DFT results

Within MACE-MPA-0 (machine-learned potential), Zn2CrO4 (space group C2/c) (remark: without LO-TO splitting) is found to have a highest optical phonon frequency at Γ of 674 cm⁻¹.
tetragonal Sc<sub>2</sub>ZnGeN<sub>4</sub> (space group I-42m, No. 121) was studied in DFT (PBEsol) (remark: without LO-TO splitting), where its highest optical phonon frequency at Γ equals 695 cm⁻¹.
Within DFT (PBEsol), tetragonal CuCs<sub>2</sub>BrCl<sub>6</sub> (space group I4/mmm, No. 139) (remark: without LO-TO splitting) is found to have a highest optical phonon frequency at Γ of 371 cm⁻¹.
Within MACE-MPA-0 (machine-learned potential), BaBi (space group P63/mmc) (remark: without LO-TO splitting) is found to have a highest optical phonon frequency at Γ of 89 cm⁻¹.